Simulation summary

We ran r2SCAN on FeN4 in P-1 (-1% biaxial strain in the (001) plane) and found that its lowest optical phonon at the zone centre (negative if imaginary) is 332.4 cm⁻¹. When As2InZn in No. 10 is calculated with HSE03, the density of states within about 0.2 eV of the Fermi level is 0.332 states/eV per atom and the mean Fermi velocity is 8.497 10⁵ m/s. When NiAuSn4 in P4/mmm is calculated with SCAN, the volume is 22.1 Å³/atom. When LaZnSn2 in P4/nmm is calculated with PBEsol+U+SOC, the density of states within about 0.2 eV of the Fermi level is 0.435 states/eV per atom. We ran r2SCAN+rVV10 on Ba2BiO6Ta in No. 148 and found that its energy of formation is -2.84 eV/atom. We ran PBEsol on Ag2Sc3Zn in No. 123 and found that its bulk modulus is 89 GPa. We ran PBEsol on KO8 in No. 107 and found that its energy of formation is -0.39 eV/atom. We ran LDA on AsBr2Cl4Cs2Na in No. 139 and found that its bulk modulus is 27 GPa. We ran rVV10 on H3OI in R3m (on the lattice of H3OBr) (remark: doubtful: it relaxed to a cell whose proportions differ from the given one's by over 8%; without LO-TO splitting) and found that its top optical phonon is 2769 cm-1. We ran LDA on AsInNi in No. 129 and found that its density of states within about 0.2 eV of the Fermi level is 0.417 states/eV per atom. When Ag4Pb2S2Te3Se in P1 is calculated with PET-OMat-S (machine-learned potential), the lowest optical phonon at the zone centre (negative if imaginary) is 21.25 cm⁻¹. When ScCu4Cd in F-43m is calculated with PET-OMAD-S (machine-learned potential), the shear modulus (Hill average) is 61.16 GPa, the Young's modulus (Hill average) is 156.4 GPa, the elastic constant C11 is 185.8 GPa, the elastic constant C12 is 84.00 GPa, the elastic constant C44 is 69.13 GPa and the Poisson's ratio (Hill average) is 0.279.